Simulation summary

compound; symmetry; case; functional; remark; compression modulus [GPa]
InGa3As3Sb; P3m1, trigonal; -; r2SCAN; -; 61
PdCu4Ag; F-43m, cubic; -; MACE-MPA-0 (machine-learned potential); -; 118
Nb3CrAl2C2; P3m1; -; PBEsol; -; 186
Pt5Au; P-62m; on the lattice of Pt5Cu; EAM (force field); -; 326
SrZrWO6; P312, trigonal; -; PET-OMat-S (machine-learned potential); -; 90
HfMnCoPt; Pmmm, orthorhombic; -; LDA; -; 181
CuCd2AlTe4; I-42m, tetragonal; -; GAM; -; 33
Ti3Ru; Pm-3n, cubic; -; PET-MAD-S 1.6 (machine-learned potential); doubtful: the cell is unstable against strain in DFT; 140
TaPt; Pmma, orthorhombic; -; HSE06; -; 267
Cd2ScPd3; P4/mmm, tetragonal; -; r2SCAN; -; 124
Mg4STe3; P3m1; -; GAM; -; 34
Na2Zn2GeSn; P-6m2; -; PET-OMat-S (machine-learned potential); -; 36
La3RhTe2; I4/mmm, tetragonal; -; PBEsol; -; 58
Mg2Sn2S3Se; R-3m, rhombohedral; -; PET-OMAD-S (machine-learned potential); -; 62
HgCu7; Fm-3m, cubic; -; r2SCAN; -; 147
SmSb2O4Cl; P4/mmm, tetragonal; -; SevenNet-l3i5 (machine-learned potential); -; 72